La2CuAlS5 [Cmc2_1, #36] / r²SCAN shifted to the HSE06 gap / theoretical energy difference ΔE (absorption onset minus band gap): 0.30 eV / threshold energy for direct absorption of 10 per micrometer: 3.20 eV / α_direct at λ = 589 nm: 0.29 per μm / ideal solar conversion efficiency of a 0.5 micron thick PV cell without phonon-assisted absorption: 16.1 %
MgN2I2 [C2/m, #12] / r²SCAN with spin–orbit coupling / magnitude of the valence-band spin splitting: 0.00 meV / VB spin-splitting coefficient α: 0.00 eV Å / spin-splitting energy ΔE (CB): 0.00 meV / linear spin-splitting coefficient of the conduction band: 0.00 eV Å
NbAl12 [Im-3] / r²SCAN / CIE L*: 87 / CIELAB a*: 1 / b*: -1 / C* (CIELAB color): 1
Ag3Zn2Ga4 [P3m1] / r²SCAN / ρλ along the worst axis: 14.6 ×10⁻¹⁶ Ω m²
CaNi2Cu10 [Fmmm, #69] / r²SCAN / real part of the dielectric function at 633 nm: -10 / imaginary part of the dielectric function at 633 nm: 15
CsBa(CO3)2 [C2/c, #15] / r²SCAN / number of 2p electrons per oxygen atom in filled states: 4.8 / occupied O 2p band center relative to the Fermi level: -3.14 eV
Rb2SrTa2O7 [I4/mmm, #139] / r²SCAN / n-type DOS effective mass: 1.1 m0 / conduction band effective density of states Nc at room temperature: 3e+19 cm⁻³ / CB1–CB2 separation: 0.10 eV / mh*: 3.7 m0 / hole density-of-states effective mass: 8.5 m0 / effective valence band density of states (300 K): 6.2e+20 cm⁻³
Sr2MgCu4Ga3 [P-4m2, #115] / r²SCAN / electric field gradient (EFG) Vzz at strontium nuclei: 1.48 ×10²¹ V/m² / Sr quadrupolar asymmetry parameter ηQ: 0.16 / magnitude of CQ(Sr): 10.9 MHz / position of the highest-frequency peak in the strontium NQR spectrum: 1.81 MHz / electric field gradient (EFG) Vzz at magnesium nuclei: 0.65 ×10²¹ V/m² / Mg quadrupolar asymmetry parameter ηQ: 0.00
Sr3AsN [Pnma, #62] / r²SCAN+rVV10 / elastic tensor component C11: 85.4 GPa / elastic tensor component C12: 25.6 GPa / elastic tensor component C13: 36.8 GPa / elastic tensor component C22: 105 GPa / elastic tensor component C23: 34.2 GPa / elastic tensor component C33: 90.7 GPa
BaCuAuGe2 [I-4m2, #119] / r²SCAN / reflectivity for light of wavelength 450 nm: 47 % / reflectivity for light of wavelength 550 nm: 44 % / reflectivity for light of wavelength 633 nm: 44 % / reflectivity for light of wavelength 650 nm: 42 %
ZrB12H12 [C2/c, #15] / HSE / largest absolute integrated magnetization in any Zr atomic sphere: 0.72 μ_B
YCuAu4Ga2 [R-3m, #166] / r²SCAN / bulk elastic modulus: 110 GPa
Mg3RhPd2 [P4/mmm, #123] / r²SCAN / number of 4d electrons per rhodium atom in filled states: 8.9 / occupied Rh 4d band center relative to the Fermi level: -1.86 eV / number of 4d electrons per palladium atom in filled states: 9.7 / occupied Pd 4d band center relative to the Fermi level: -3.19 eV
La3Ni3Bi [P6_3/m, #176] / r²SCAN / electric field gradient (EFG) Vzz at lanthanum nuclei: 8.43 ×10²¹ V/m² / La quadrupolar asymmetry parameter ηQ: 0.98 / magnitude of CQ(La): 42.0 MHz / position of the highest-frequency peak in the lanthanum NQR spectrum: 8.06 MHz / electric field gradient (EFG) Vzz at nickel nuclei: -2.88 ×10²¹ V/m² / Ni quadrupolar asymmetry parameter ηQ: 0.47
RbLi2IBr2 [P2_1/m, #11] / r²SCAN+rVV10 / volume per atom: 31 Å³/atom
BaSiO3 [P212121] / r²SCAN / electron effective mass m*: 0.45 m0